F-43m ZnS(100) on P-4m2 AlInAs2(001) [zincblende (100)] by r²SCAN+rVV10 with HSE06 band edges -> valence-band edge of ZnS above that of AlInAs2 -1.01 eV, conduction-band edge of ZnS above that of AlInAs2 0.996 eV